Computed values

Crystal; Space group; System; Method; Remark; Result
gas-phase reaction InHBr2 → InHBr + Br; -; -; a collision-limit estimate on ωB97M(2)//PBE0-D3(BJ); not checked against measurements; "log10 of the upper limit to the high-pressure-limit rate constant (s⁻¹) at 200 °C -20.2; log10 of the upper limit to the high-pressure-limit rate constant (s⁻¹) at 300 °C -13.8; log10 of the upper limit to the high-pressure-limit rate constant (s⁻¹) at 400 °C -9.2"
rupture of the Ge–H bond in Ge(GeH₃)₂(OH)-H (a cluster representing germanium) on reaction with HF₂⁻ in aqueous medium; -; 3 further explicit waters, etchant at 1 mol/L, associative path; PBE0-D3(BJ)/SMD//B3LYP-D4; "this method missed its lab check; no saddle was found, so a constrained structure stands in for it"; Gibbs free energy of the first transition state (Ge-F bond formation) relative to the separated reactants at 25 °C 60.7 kJ/mol
gas-phase dissociative ionization e⁻ + FeCpCl(CO)2 → FeCl(CO)2⁺ + Cp + 2 e⁻; -; -; r2SCAN-D4//ωB97X-D3(BJ); not checked against measurements; 0 K thermochemical limit for the reaction 11.33 eV
amorphous 2:1:1 indium-gallium-zinc oxide; -; "O atom (bonded to 3 In; 3.15 Å from the defect) at an O vacancy (charge 0; the missing O was bonded to 3 In and 1 Zn; nearest metals Zn at 1.7 Å, In at 1.8 Å, In at 2.2 Å, In at 2.6 Å and Zn at 3.5 Å)"; r2SCAN meta-GGA; "such values missed their lab check; a learned potential made the glass"; "¹⁷O quadrupole coupling constant (C_Q) 5.26 MHz; η (EFG) 0.31"
the gas-phase reaction LaEt3 → LaHEt2 + C2H4; -; -; ωB97M-V//PBE0-D3(BJ); "not checked against measurements; the saddle lies below the separated products"; "enthalpy of activation at 298 K (one step) 80.3 kJ/mol; single-step Gibbs free energy barrier at 298 K and 1 bar 80 kJ/mol; single-step Gibbs free energy barrier at 500 K and 1 bar 79 kJ/mol; single-step Gibbs free energy barrier at 700 K and 1 bar 79 kJ/mol"
oxidative attack of aqueous HO₂⁻ on the Si–Ge bond of the SiH₂(OH)–GeH₃ cluster model of SiGe; -; 3 further explicit waters, etchant at 1 mol/L, multistep oxidation; PBE0-D3(BJ)/SMD//B3LYP-D4; this method missed its lab check; "Gibbs free energy of the reactant complex relative to the separated reactants at 25 °C -17.0 kJ/mol; Gibbs free energy of the first transition state (Si-O bond formation) relative to the separated reactants at 25 °C 23.9 kJ/mol; free energy ΔG of the reaction intermediate referenced to infinitely separated reactants (adduct, 25 °C) -1.4 kJ/mol; Gibbs free energy of TS2 (Ge–O bond formation, Si–Ge and O–O bond cleavage, H transfer) relative to the separated reactants at 25 °C 7.2 kJ/mol; Gibbs free energy of the product complex relative to the separated reactants at 25 °C -440.1 kJ/mol"
Ni/Si-terminated NiSi(111) with adsorbed cyclo-C(CCH)CCHCHCH; -; -; rev-vdW-DF2; -; "shortest adsorbate-to-substrate C–Si bond distance 1.83 Å; shortest adsorbate-to-substrate C–Ni bond distance 2.09 Å; longest intra-adsorbate C-C bond length 1.49 Å"
tetragonal ScCu₂; I4/mmm; r2SCAN structure; GGA-PBEsol; -; "(ρ₀λ)_a, constant mean free path 12.7 ×10⁻¹⁶ Ω m²; (ρ₀λ)_c, constant mean free path 15.5 ×10⁻¹⁶ Ω m²; ρλ (constant λ, from direction-averaged σ) 13.5 ×10⁻¹⁶ Ω m²"
H⁺ fragment ion production via e⁻ + SiH₂BrI → SiHBrI + H⁺ + 2e⁻ in the gas phase; -; -; CCSD(T)//ωB97X-D3(BJ); not checked against measurements; 0 K thermochemical limit for the reaction 17.35 eV
Ca₂ZrO₄ (Ruddlesden-Popper); -; (001) film at 0% biaxial strain, space group Pbca, the ideal Ruddlesden-Popper cell's axes a ≤ b, single domain at 0 K and fixed strain; r2SCAN+rVV10 with PBEsol's Born charges and ε∞; not checked against measurements; "out-of-plane dielectric constant between fields of ±1 MV/cm 14.7; out-of-plane polarization change ΔP⊥ under an applied field of 1 MV/cm 1.21 μC/cm2; stored energy density at an out-of-plane field of 1 MV/cm 0.60 J/cm³"
gas-phase reaction Si(GeH3)(NMe2)3 → Si(NMe2)3 + GeH3; -; -; r2SCAN-D4//PBE0-D3(BJ); -; bond dissociation enthalpy, ΔH_298 287.8 kJ/mol
Cl⁺ fragment ion production via e⁻ + BHCl₂ → BHCl + Cl⁺ + 2e⁻ in the gas phase; -; -; B2GP-PLYP-D3(BJ)//ωB97X-D3(BJ); not checked against measurements; 0 K thermochemical limit for the reaction 18.03 eV
cubic aluminum (Al); Fm3̄m; random distribution of interstitial oxygen, 2.9 per 100 lattice sites, atoms at rest, averaged over directions; PBEsol + Kubo-Greenwood; not checked against measurements; "electrical resistivity in the T → 0 limit 8.5 uOhm cm; ρ_res/c (c = defect concentration) 2.9 μΩ cm per % of sites"
hydroxylated m-HfO₂(1̄11) with terminal and bridging OH coverages of 2.3 and 2.3 nm⁻²; -; "surface O atom (bonded to 3 Hf, and to Hf of the adsorbate; 1.3 Å below the adsorbate-free surface's top heavy atom) beside the adsorbed product of the step O-Hf(NMe2)3* → O-HfH(NMe2)2* + MeN=CH2 (earlier: Hf(NMe2)4 binds at O-H and loses NMe2 as HNMe2), coverage 0.76 per nm²"; PBEsol ΔSCF on r2SCAN+rVV10 geometries; "its lab check passed, but had no case like this; the product may have lower forms"; "O 1s core-electron binding energy (CEBE) from the adsorbate-free substrate's vacuum level on a scale anchored to one measured line 535.33 eV; O 1s chemical shift referenced to the substrate's own O 1s line -0.02 eV"
the reaction W((CH3)3CN)(N(CH3)2)2* → W(N(CH3)2)2* + (CH3)3CN* on W(110); -; -; harmonic transition-state theory on r2SCAN+rVV10//rev-vdW-DF2; the same calculation in rev-vdW-DF2 missed its lab check on barriers; "log10 of the forward rate constant in s⁻¹ at 200 °C 0.3; log10 of the forward rate constant in s⁻¹ at 300 °C 2.4; log10 of the forward rate constant in s⁻¹ at 400 °C 3.8; log₁₀(k_−1/s⁻¹), reverse step, per site with θ = 1 for each reacting adsorbate, T = 300 °C -9.4"
amorphous In-Ga mixed oxide with a molar In-to-Ga ratio of 3:1; -; Ga atom (bonded to 4 O at 1.86 to 1.97 Å), defect-free, quenched sample 2; r2SCAN with semicore states; "such values missed their lab check; a learned potential made the glass; the sign means little, as η is near 1"; gallium-71 quadrupolar coupling C_Q 32.9 MHz
isolated S⁰–Nb⁰ atom pair; -; lowest electronic state found, classical scattering by the repulsive part of the potential, by centre-of-mass energy; scalar-relativistic ωB97M-V; not checked against measurements; "momentum transfer cross-section σmt at a collision energy of 100 eV 3.88 Å²; momentum transfer cross-section σmt at a collision energy of 300 eV 2.37 Å²; momentum transfer cross-section σmt at a collision energy of 1000 eV 1.17 Å²; momentum transfer cross-section σmt at a collision energy of 3000 eV 0.562 Å²"
silicon dangling bond back-bonded to three silicon atoms near the interface of HfO₂ with Si(001); -; 0.6 Å into the Si from interface 1, the upper (001) face of Si against HfO2, total charge 0, reaction: Si-H → bare Si + H in a nearby bond; r2SCAN + harmonic transition-state theory; "one path at one site in one model; only H's modes are counted; no tunnelling; the same calculation in HSE06 missed its lab check"; "deuterium kinetic isotope effect (kH/kD) on the forward rate constant at 125 °C 2.1; deuterium kinetic isotope effect (kH/kD) on the forward rate constant at 400 °C 1.7"
amorphous Ga-Zn mixed oxide with a molar Ga-to-Zn ratio of 1:2; -; "Zn atom (neighbours O at 1.86, 1.93 and 1.94 Å; nearest metal Ga at 2.84 Å; 2.45 Å from the defect) at an O vacancy (charge +1; the missing O was bonded to 4 Zn; nearest metals Zn at 1.8 Å, Zn at 2.4 Å, Zn at 2.5 Å, Zn at 2.5 Å and Ga at 3.2 Å)"; r2SCAN meta-GGA; "a learned potential made the glass; this form is never the stable one in HSE06"; "s-like net spin within the atom's PAW radius 0.005 electrons; p-projected spin density integrated over the atomic PAW sphere 0.007 electrons; d spin density integrated over the atom's PAW sphere 0.005 electrons"
amorphous 10:1:1 indium-gallium-zinc oxide; -; "In atom (neighbours O at 2.15, 2.17, 2.18, 2.18, 2.22 and 2.22 Å; nearest metal In at 3.14 Å; 2.91 Å from the defect) at interstitial H (charge +1; as a hydroxyl; nearest metals In at 2.5 Å, In at 2.6 Å, In at 2.8 Å, In at 2.9 Å and In at 2.9 Å)"; HSE06 ΔSCF on r2SCAN geometries; "not checked against measurements; a learned potential made the glass; the structure isn't a minimum in HSE06; includes a lasting rearrangement of the glass; without the cell's charged background, about 0.2 eV higher per unit of positive charge"; core-electron binding energy shift ΔCEBE of In 3d from the In mean in the defect-free film -0.31 eV
cubic molybdenum (Mo); Im3̄m; freestanding 0.91 nm thick membrane with (111) surface orientation, made, 10 atomic layers; r2SCAN meta-GGA; -; density of states at the Fermi level 0.730 states/(eV atom)
shorted MIM capacitor with a wurtzite AlN(0001) dielectric and Rh(111) electrodes; -; 8 cation planes thick, fcc Rh strained to fit the film, abrupt single-domain model, planes counted from the interface that the polarization points away from; r2SCAN+rVV10; not checked against measurements; "local density of states at the Fermi energy in cation plane 1 0.012 per eV per cation; local density of states at the Fermi energy in cation plane 2 0.0012 per eV per cation; local density of states at the Fermi energy in cation plane 3 0.00015 per eV per cation; local density of states at the Fermi energy in cation plane 4 2.8e-05 per eV per cation; local density of states at the Fermi energy in cation plane 5 7.9e-05 per eV per cation; local density of states at the Fermi energy in cation plane 6 0.00061 per eV per cation"
low-density a-InGaZnO₄ (ρ = 5.24 g/cm³); -; "Zn atom (bonded to 4 O; 3.35 Å from the defect) at interstitial H (charge -1; as a hydroxyl; nearest metals Zn at 2.4 Å, Ga at 2.6 Å, In at 2.6 Å, In at 2.7 Å and Ga at 2.9 Å)"; LAK on r2SCAN geometries; "such values missed their lab check; a learned potential made the glass; metals trap two of the electrons, and in HSE06 such forms are almost never as stable as charge +1"; C_Q (e²qQ/h) of ⁶⁷Zn 52.4 MHz
α-cristobalite SiO₂(101) with 4.9 Q3 silanols (single Si-OH) per nm²; -; "reaction O-MoCl4* + Si2H6 → O-MoHCl3* + SiH2(SiH3)Cl (ligand swap with a co-reactant; following O-H* + MoCl5 → O-MoCl4* + HCl; the grafted Mo is bonded to one O of the surface), 1.63 nm² cell"; RPBE//r2SCAN+rVV10; not checked against measurements; "pre-reaction adsorption energy, negative when bound 0.22 eV; net reaction energy including product desorption, from separated reactants to separated products -0.03 eV; energy of reaction from isolated reactants to adsorbed products, before any product desorbs 0.41 eV; E_des (product) -0.44 eV"
*CHCHCHC + *O → *CCHCHC + *OH on Rh(211); -; -; rev-vdW-DF2; not checked against measurements; reaction energy for separately adsorbed reactants and products -0.22 eV
cubic iridium (Ir); Fm3̄m; random distribution of interstitial oxygen, 5.8 per 100 lattice sites; GGA-PBEsol; -; "minimum O–O nearest-neighbor distance 2.65 Å; d_min(O–Ir) 1.94 Å; minimum Ir–Ir nearest-neighbor distance 2.45 Å"
post-reactive complex in the gas-phase abstraction reaction of RhCl(PF₃)₂ with SiH₃ to give Rh(PF₃)₂ and SiH₃Cl; -; doublet; ωB97X-D3(BJ); -; "Rh-Cl bond length (bond that breaks during the reaction) 3.89 Å; rhodium-chlorine bond order from Mayer analysis for the bond that the reaction breaks 0.03; Si–Cl separation for the bond created by the reaction 2.04 Å; silicon-chlorine bond order from Mayer analysis for the bond that the reaction forms 1.18"
cubic copper (Cu); Fm3̄m; Al_Cu-B_i pair, 108-site supercell, 3.17 Å apart, sharing 3 host neighbours, B beside 6 Cu; PBEsol on rescaled r2SCAN geometries; "not checked against measurements; the lone B has another site of nearly the same energy; may not be converged with the k-mesh"; binding energy (positive for attraction) -0.004 eV
gaseous Cu(NMe2)⁺; -; doublet, cation of: (dimethylamido)copper; ωB97X-D3(BJ); a structure keeps a stray imaginary mode; zero-point energy 2.186 eV
the aqueous conversion of [Ru(C2H7NO)(H2O)4]³⁺ (octahedral, doublet, ligand bound by 1 alcohol OH and 1 amine N, protonated at coordinated alcohol O) to [Ru(C2H7NO)(H2O)5]³⁺ (octahedral, doublet, ligand bound by 1 amine N, protonated at alcohol O); -; "balanced by liquid water; ligand, in any protonation state: ethanolamine"; ωB97M-V/SMD//B3LYP-D4 with no outer waters; not checked against measurements; standard-state Gibbs free energy change (25 °C) 14.5 kJ/mol
CH₃NCH₂ adsorbate on γ-phase TiAl(110) with Al termination; -; -; rev-vdW-DF2; this method missed its lab check; "adsorbate binding energy (negative = attractive) -1.55 eV; energy of formation from CH₄(g), NH₃(g) and H₂(g) 1.56 eV"
homogeneous gas-phase protolytic reaction between RhH(CO)₄ and N₂H₄ producing Rh(NH₂NH)(CO)₄ and H₂; -; -; ωB97X-D3(BJ); -; "Rh–H bond distance (reacting bond, first reactant) 1.58 Å; Rh-H Mayer BO (reacting bond, reactant 1) 0.78; Hirshfeld charge of Rh in the first reactant 0.16 e; r(H-N) for the reacting bond of reactant 2 1.02 Å; MBO(H–N) for the reacting bond in the second reactant 0.99"